amorphous InGaZnO4, O atom (neighbours Ga at 1.90 Å (which has 4 O), Ga at 2.06 Å (5 O), In at 2.32 Å (5 O), In at 2.32 Å (5 O); 2.76 Å from the defect) at an O vacancy holding one H (charge +1; as H on metal; the missing O was bonded to 3 In and 1 Zn; nearest metals Zn at 1.8 Å, In at 2.1 Å, In at 2.4 Å, In at 2.5 Å and Ga at 3.6 Å) | r²SCAN ΔSCF (remark: not checked against measurements; a learned potential made the glass; without the cell's charged background, about 0.2 eV higher per unit of positive charge) | ΔBE(O 1s) relative to the O mean in the defect-free film: 0.42 eV